First-principles data

At the HSE06 level, rhombohedral Li2 Mg3 S4 (R-3m) shows a theoretical minimum vertical gap between the valence and conduction bands of 4.72 eV.

At the r²SCAN level, rhombohedral Nb2 O11 P2 Sr1 (R-3c) shows a theoretical minimum vertical gap between the valence and conduction bands of 2.96 eV.

At the HSE06 level, tetragonal Cu1 Ga5 Se8 (P-42m) shows a theoretical minimum vertical gap between the valence and conduction bands of 1.63 eV.

According to HSE06, SrBeO2 (I-42d) has a theoretical minimum vertical gap between the valence and conduction bands of 6.55 eV.

According to HSE06, monoclinic F8 Hg1 Mg1 Na4 (P2/m) has a theoretical minimum vertical gap between the valence and conduction bands of 4.70 eV.

At the HSE06 level, orthorhombic Cs1 Cu1 Te3 Th1 (Cmcm) shows a theoretical minimum vertical gap between the valence and conduction bands of 1.81 eV.

At the HSE06 level, KSbO2 (C2/c) shows a theoretical minimum vertical gap between the valence and conduction bands of 2.93 eV.

At the r2SCAN+rVV10 level, orthorhombic Ba1 S3 Th1 (Pnma) shows a theoretical minimum vertical gap between the valence and conduction bands of 3.21 eV.

According to HSE06, monoclinic Ca3 N8 Ta2 Zr2 (C2/m) has a theoretical minimum vertical gap between the valence and conduction bands of 1.93 eV.

At the HSE06 level, orthorhombic Cs1 O2 Rb1 Zn1 (Ima2) shows a theoretical minimum vertical gap between the valence and conduction bands of 3.52 eV.

At the r2SCAN+rVV10 level, Nb2Mo2O11 (Imm2) shows a theoretical minimum vertical gap between the valence and conduction bands of 2.94 eV.

According to HSE06+D3, triclinic F8 O16 Sb2 Te5 (P1) has a theoretical minimum vertical gap between the valence and conduction bands of 3.52 eV, a ρ of 5.71 g/cc and an E_compound − E_competing phases of 14 meV/atom.

At the HSE06 level, cubic Ba2 Mg1 O6 Se1 (Fm-3m) shows a theoretical minimum vertical gap between the valence and conduction bands of 2.71 eV.

At the HSE06 level, tetragonal Li2 O4 Pb1 Zn1 (I-4m2) shows a theoretical minimum vertical gap between the valence and conduction bands of 3.09 eV.

At the r²SCAN level, delafossite YbAgO2 shows a theoretical minimum vertical gap between the valence and conduction bands of 0.71 eV.

At the HSE06 level, monoclinic Ag1 I1 Te2 (P2_1/c) shows a theoretical minimum vertical gap between the valence and conduction bands of 1.70 eV.